First-principles data

A Ge atom occupying a Sn lattice site in rutile tin dioxide (neutral, averaged over directions) was studied in PBEsol (partly with r2SCAN force constants) + T-matrix and Boltzmann transport (remark: the same calculation in r2SCAN missed its lab check), where its critical defect concentration for a 10% drop in κ_L at 300 K equals 1.1e+20 per cm³.
one adsorbed Al atom at an A-type step (square microfacet) of Al(111) with an alternating Al–Ge step edge was studied in transition-state theory on RPBE with r2SCAN+rVV10's prefactor (remark: the same calculation in r2SCAN+rVV10 missed its lab check on barriers; the adatom is metastable, as it's lower once it enters or rearranges the surface; the added element's arrangement is assumed; only a scale, as the barrier is under 3 kT), where its single-path rate of terrace migration by hopping at 25 °C equals 5.7e+11 s⁻¹, its single-path rate of terrace migration by hopping at 100 °C equals 7.9e+11 s⁻¹, its single-path rate of terrace migration by hopping at 250 °C equals 1.2e+12 s⁻¹ and its single-path rate of terrace migration by hopping at 400 °C equals 1.4e+12 s⁻¹.
an isolated Ca⁰–Mo⁰ atom pair (lowest electronic state found, relative to the separate atoms) was studied in scalar-relativistic Hartree-Fock (remark: not checked against measurements), where its E_int at R = 0.6 Å equals 864.0 eV, its E_int at R = 0.7 Å equals 525.3 eV, its E_int at R = 0.8 Å equals 319.9 eV, its E_int at R = 0.9 Å equals 197.5 eV, its E_int at R = 1 Å equals 128.1 eV and its E_int at R = 1.1 Å equals 85.27 eV.
An O atom (bonded to 2 In and 2 Zn at 1.96 to 2.24 Å) in amorphous In-Zn mixed oxide with a molar In-to-Zn ratio of 1:2 (defect-free, quenched sample 1) was studied in r²SCAN (remark: such values missed their lab check; a learned potential made the glass), where its nuclear quadrupole coupling constant C_Q of ¹⁷O equals 3.31 MHz and its asymmetry parameter η of the electric field gradient tensor equals 0.12.
the gas-phase electron-impact dissociative ionization CaF + e⁻ → F⁺ + Ca + 2e⁻ was studied in CCSD(T)//ωB97X-D3(BJ) (remark: not checked against measurements), where its E_th (thermochemical, 0 K) equals 22.77 eV.
H atom transfer from adsorbed SiH2Cl to the Si-terminated Mo5Si3(110) surface, leaving SiHCl* was studied in optB88-vdW//rev-vdW-DF2 (remark: not checked against measurements), where its ΔE_rxn (species adsorbed separately) equals -0.06 eV.
An O atom (bonded to 1 In, 1 Ga and 1 Zn at 1.83 to 2.05 Å) in non-crystalline In–Ga–Zn oxide with [In]:[Ga]:[Zn] = 1:3:2 (defect-free, quenched sample 1) was studied in r2SCAN with semicore states (remark: such values missed their lab check; a learned potential made the glass), where its nuclear quadrupole coupling constant C_Q of ¹⁷O equals 5.37 MHz.
Within RPBE, Ti on Ta's site in theta-TaN [P-6m2] (remark: a doubtful electronic state; not checked against measurements) is found to have a trace of the relaxation volume tensor of -1.7 Å^3, a formation energy sensitivity to equibiaxial tensile strain in the (001) plane, ∂E_form/∂ε of 39 meV/% and a strain derivative of the defect formation energy under uniaxial tension along [100] of 14 meV/%.